An O atom (bonded to 2 In and 1 Ga; 3.76 Å from the defect) at an O vacancy holding one H (charge +1; as H on metal; the missing O was bonded to 2 Ga and 1 Zn; nearest metals Ga at 1.8 Å, Ga at 2.1 Å, Zn at 2.7 Å, In at 3.6 Å and In at 3.9 Å) in amorphous InGaZnO4 of low density (5.24 g/cm³) was studied in r²SCAN (remark: such values missed their lab check; a learned potential made the glass), where its ¹⁷O quadrupolar coupling constant C_Q equals 5.70 MHz and its quadrupolar asymmetry equals 0.46.